Simulation summary

solid Fe(tmeda)(C6H14N3)2 (C6H14N3 has SMILES CC[N-]N=NC(C)(C)C), molecular crystal, space group Pna21, 4 formula units per primitive cell, an ordered model of a disordered crystal by rev-vdW-DF2 (remark: this method missed its lab check on differences between like compounds; this functional's sublimation energies depend on the pseudopotentials) -> static-lattice sublimation energy 129.2 kJ/mol, estimated sublimation enthalpy ΔH_sub at 298 K (static ΔE_sub − 2RT) 124.2 kJ/mol, cohesive energy of the crystal relative to unrelaxed molecules 136.4 kJ/mol, ΔE_relax (isolated molecule, crystal geometry → optimized geometry) -7.2 kJ/mol
wurtzite GaN, scandium dopant on a gallium site neighboring a fluorine dopant on a nitrogen site (Sc_Ga–F_N), μ_tot(q = +2) = 0 μB, μ_tot(q = +1) = 1 μB by HSE06 (remark: one charge is never the lowest (negative U)) -> ΔQ (+2/+1) 3.92 amu^½ Å, max. atomic displacement, +2/+1 0.71 Å
otherwise H-terminated Si(001)-2×1, band of the symmetric Si-H stretch of SiH3 bonded to Ge (one mode per cell) at the reacting site after the step SiH4(g) → SiH3* + H* (at the two atoms of one dimer (bare Ge and bare Ge)), computational cell 2.4 nm² in area by r²SCAN+rVV10 (remark: not checked against measurements; the product may have lower forms) -> infrared band strength per cell for out-of-plane polarisation 28 km/mol
monolayer SnGeTe2 in the SnS structure, Ge and Te on top, Sn and Te at the bottom, in a form that is relaxed from a start with the two planes slid opposite ways, and the metals close together between the chalcogens, on the polar form's lattice by r2SCAN (remark: not checked against measurements) -> ΔE vs. the polar structure -13.68 meV per 4-atom cell
tetragonal SrTiO3(001) with a SrO top layer, initially bare, after 9.9 HBr per nm² are adsorbed, periodic surface cell, 1.21 nm² in area by r²SCAN+rVV10 (remark: a lower structure may exist; a rebuilt layer, which a real surface needn't reach) -> mean q_Bader(Sr) before modification, lifted surface Sr bonded to 5 added Br atoms 1.61 e, mean q_Bader(Sr) after modification, lifted surface Sr bonded to 5 added Br atoms 1.60 e
initially bare, fully dehydroxylated (siloxane-bridged) α-quartz SiO2(0001) after loss of 3.5 O/nm² and uptake of 2 F per O lost, removal of one surface atom as SiF4(g), periodic surface cell, 1.44 nm² in area by rev-vdW-DF2//r²SCAN+rVV10 (remark: not checked against measurements; a rebuilt layer, which a real surface needn't reach; an upper bound) -> removal energy at the easiest site found, with any ligands taken from the surface 3.93 eV
H-covered 4H-SiC(11-20), neutral O atom on C's site, 1.07 nm² cell by r²SCAN+rVV10 (remark: charges from the smooth valence density) -> Bader charge of the O atom (in the top atomic layer, without that site's H) -1.71 e
outward diffusion of N at the ferromagnetic Co(0001) surface, N coverage 4.2 nm⁻² (2 per cell), least strongly bound atom, lowest-energy site at depth 2.15–4.3 Å → lowest-energy subsurface site at depth ≤ 2.15 Å, others stay on the surface by RPBE on rescaled rev-vdW-DF2 geometries (remark: not checked against measurements) -> overall activation barrier Ea (not ZPE-corrected) 1.32 eV
Al,Sc-codoped t-HfO2 (P42/nmc) with 3.12% Al and 3.12% Sc on the cation sublattice and 1.56% of O sites vacant for charge compensation, cell and ions relaxed to zero stress, single Hf30AlScO63 SQS cell by r²SCAN+rVV10 (remark: the tetragonal cell is distorted, and is tetragonal only on average) -> average dynamical charge of Al, Born (transverse) 2.92 e, average dynamical charge of Hf, Born (transverse) 5.19 e, average dynamical charge of Sc, Born (transverse) 3.93 e, average dynamical charge of O, Born (transverse) -2.58 e
amorphous GaZnO_x (Ga/Zn = 1/1), Ga atom (bonded to 4 O; 3.40 Å from the defect) at an O vacancy with one H 2.2 Å away (charge -1; as H on metal; the missing O was bonded to 1 Ga and 3 Zn; the metals nearest to the vacant site are Ga at 1.5 Å, Zn at 1.7 Å, Zn at 1.8 Å, Zn at 2.0 Å and Ga at 3.3 Å) by r2SCAN (remark: not checked against measurements; a learned potential made the glass; metals trap two of the electrons; without the cell's charged background, about 0.2 eV higher per unit of positive charge; with the core hole its sign may differ) -> initial-state Ga 1s core-level binding energy shift relative to the Ga average in the defect-free film -0.23 eV, initial-state ΔBE(Ga 1s) vs. the same atom without the defect 0.02 eV
an intermediate of the gas-phase protolysis Ta(NH2)Br4 + NH3 → Ta(NH2)2Br3 + HBr, singlet, whose only reacting bonds are the old H-N and the new Ta-N by ωB97M-V//ωB97X-D3(BJ) (remark: not checked against measurements) -> enthalpy change from the free reactants at 298 K 16.5 kJ/mol
elementary step Si3H8(ads) → SiH3SiH2SiH2(ads) + H(ads) on CsCl-structured RuSi(110) terminated by both Ru and Si, at PF3 precoverage of 3.1 nm⁻², slab area 0.97 × 10⁻¹⁴ cm² per cell by RPBE//rev-vdW-DF2 (remark: not checked against measurements; an adsorbate has partly split; it may split as it lands) -> ΔE of reaction with adsorbates at infinite separation 0.09 eV
HfZrO4 [Cmmm], indium dopant on a zirconium site (In_Zr), best-case growth conditions for incorporation, μ_In = -2.98 eV and μ_Zr = -9.04 eV with the elemental standard states as zero by r²SCAN with HSE06 band edges (remark: the host itself is unstable; the chemical potentials are unsure; not checked against measurements) -> ΔEf(q = +1) with the Fermi energy at the VBM 1.77 eV
a-InGaZnO (In:Ga:Zn = 5:1:3), In atom (bonded to 5 O; 3.75 Å from the defect) at an O vacancy (charge +2; the missing O was bonded to 1 In and 3 Zn; nearest metals Zn at 2.2 Å, In at 2.2 Å, Zn at 2.3 Å, Zn at 2.3 Å and In at 2.8 Å) by LAK on r²SCAN geometries (remark: such values missed their lab check, which had only other elements; a learned potential made the glass) -> quadrupole coupling constant C_Q of ¹¹⁵In -132 MHz
low-density a-InGaZnO4 (ρ = 5.24 g/cm³), Ga atom (bonded to 4 O; 3.42 Å from the defect) at an O vacancy with one H 2.5 Å away (charge -1; as H on metal; the missing O was bonded to 1 In and 2 Zn; the metals nearest to the vacant site are Zn at 1.2 Å, In at 1.9 Å, Zn at 2.8 Å, Ga at 3.1 Å and Ga at 3.4 Å) by r2SCAN (remark: not checked against measurements; a learned potential made the glass; metals trap two of the electrons, and in HSE06 such forms are almost never as stable as charge +1; without the cell's charged background, about 0.2 eV higher per unit of positive charge; with the core hole its sign may differ) -> initial-state Ga 1s core-level binding energy shift relative to the Ga average in the defect-free film -0.18 eV, initial-state ΔBE(Ga 1s) vs. the same atom without the defect -0.10 eV
elementary step Al(acac)(N(CH3)2)2* → Al(N(CH3)2)2* + acac* over RuAl(110) with mixed Al/Ru termination, acac: acetylacetonate by harmonic transition-state theory on RPBE//rev-vdW-DF2 -> log₁₀(k_−1/s⁻¹), reverse step, per site with θ = 1 for each reacting adsorbate, T = 300 °C 13.1, log10 of the probability of reaction per surface impingement from the gas at 300 °C -14.0
Si–O bond cleavage in SiH3-OH via acid hydrolysis with H3O⁺ in water, associative pathway, 3 additional explicit waters, etchant concentration 1 mol/L by PBE0-D3(BJ)/SMD//B3LYP-D4 (remark: this method missed its lab check; probably too high, as the hydronium must stay beside the bond) -> effective activation Gibbs energy at 25 °C (maximum rise above the lowest preceding minimum, reactants included) 46.6 kJ/mol, log10(k_Eyring/s⁻¹) per bond at 25 °C with 1 mol/L etchant 4.6
the gas-phase protolysis Pt(CH3)CpCl2 + HCl → PtCpCl3 + CH4 by transition-state theory with Eckart tunneling on PBE0-D3(BJ)//ωB97X-D3(BJ) (remark: the same calculation in ωB97M-V missed its lab check on rates) -> log₁₀[k∞(100 °C)/(cm³ molec⁻¹ s⁻¹)] -34.9, log₁₀[k∞(200 °C)/(cm³ molec⁻¹ s⁻¹)] -30.2, log₁₀[k∞(300 °C)/(cm³ molec⁻¹ s⁻¹)] -27.1, log₁₀[k∞(400 °C)/(cm³ molec⁻¹ s⁻¹)] -24.9
w-AlN, oxygen dopant on a nitrogen site (O_N), μ_tot(q = +1) = 0 μB, μ_tot(q = 0) = 1 μB by DD-r²SCAN (remark: one charge is never the lowest (negative U); from an extrapolated curve; such barriers missed their lab check, and real ones can be far lower) -> classical barrier for electron capture at charge state +1 (configuration-coordinate diagram) 0.07 eV, Marcus barrier for electron capture in charge state +1 0.09 eV
wurtzite ZnO(0001) with a bridging hydroxyl coverage of 5.6 OH/nm², reaction OH* + H2S → SH* + H2O (surface group's replacement), slab model with a 1.08 nm² lateral cell by ωB97M-V//r²SCAN+rVV10 (remark: not checked against measurements; a barrierless path may exist; a higher saddle may lie on the way; the polar slab has an unscreened field; the product isn't quite the equation's; the saddle covers only a later part of the step; the saddle covers only part of the step) -> reverse barrier height with respect to the products in their adsorbed state 0.35 eV
SiFI2 on the Mo/Si-terminated (110) surface of tetragonal MoSi2 by rev-vdW-DF2 (remark: this method missed its lab check) -> ΔE_form (ref. HF(g), SiH4(g), HI(g), H2(g)) -5.24 eV
second transition state in the aqueous cleavage of the Si-Si bond of SiF3-Si(SiH3)(GeH3)2 (a cluster model of SiGe) by F⁻, 3 further explicit waters, etchant at 1 mol/L, associative path; at this point: Si-O forms by ωB97M-V/SMD//B3LYP-D4 -> Wiberg index of the scissile Si–Si bond to the leaving group 0.83, IAO charge on the central Si atom 1.72 e, IAO charge on the leaving Si -0.15 e, WBI of the forming Si–O bond 0.11
monoclinic HfO2 [P21/c], C on O's site next to Ta on Hf's site, charge -2, spin 1/2, on the O site with 4 Hf at a mean 2.20 Å, about C1 symmetry, nucleus: Hf with 6 O at 2.08 to 2.30 Å and 1 C at 2.15 Å, 3.9 Å from the atom with the most spin by r²SCAN on HSE06 geometries (remark: hardly checked against measurements for such a metal; the isotropic part lacks core polarization) -> Hf-177 isotropic HFCC 9.86 MHz, axial part (A∥ − A_iso)/2 of the ¹⁷⁷Hf hyperfine tensor 0.90 MHz
gaseous InH3(NMe3), name: trihydrido(trimethylamine)indium by G0W0@ωB97X-D3(BJ)//ωB97X-D3(BJ) (remark: not checked against measurements) -> binding energy of occupied level 2 counted down from the HOMO, degenerate levels counted once 10.3 eV, binding energy of occupied level 3 counted down from the HOMO, degenerate levels counted once 13.5 eV, binding energy of occupied level 4 counted down from the HOMO, degenerate levels counted once 13.8 eV, binding energy of occupied level 5 counted down from the HOMO, degenerate levels counted once 14.1 eV, binding energy of occupied level 6 counted down from the HOMO, degenerate levels counted once 15.0 eV, binding energy of occupied level 7 counted down from the HOMO, degenerate levels counted once 16.9 eV